DFT results

crystal & symmetry & system & method & remark & result & experiment \\
\hline
cubic CoSi₂ (210) & Fm3̄m & outer planes as cut: Co/Si2/Co/Si2 at depths of 0.0/0.6/1.2/1.8 Å & optB88-vdW//rev-vdW-DF2 & not checked against measurements & workfunction 4.65 eV & CoSi2 (Fm-3m): work function 4.4 eV \\
rutile (TiO₂) & - & O-site Br (Br_{O}) & DD-RSH-CAM & this method missed its lab check on levels & photoluminescence linewidth at 300 K for recombination of a valence-band hole with the defect in charge state 0 0.69 eV & - \\